Simulation summary

InCuCl4 (I-4) / LDA / elastic tensor component C13: 23.56 GPa / elastic tensor component C33: 34.88 GPa / elastic tensor component C44: 12.89 GPa / VRH Poisson's ratio: 0.350
Pd2YMg (P4/mmm) / PBEsol / elastic tensor component C13: 85.86 GPa / elastic tensor component C33: 145.3 GPa / elastic tensor component C44: 40.04 GPa / VRH Poisson's ratio: 0.350 / polycrystalline P-wave velocity: 4.414 km/s / polycrystalline transverse sound velocity: 2.119 km/s
RuIr4Co3 (P4/mmm) / PBEsol / elastic tensor component C13: 223.8 GPa / elastic tensor component C33: 487.9 GPa / elastic tensor component C44: 244.3 GPa / maximum site-projected spin moment: 1.107 μB / VRH Poisson's ratio: 0.240 / polycrystalline P-wave velocity: 5.821 km/s
ZrScMg (I4mm) / PBEsol / elastic tensor component C13: 48.36 GPa / elastic tensor component C33: 79.15 GPa / elastic tensor component C44: 50.51 GPa / VRH Poisson's ratio: 0.268 / polycrystalline P-wave velocity: 5.191 km/s / polycrystalline transverse sound velocity: 2.921 km/s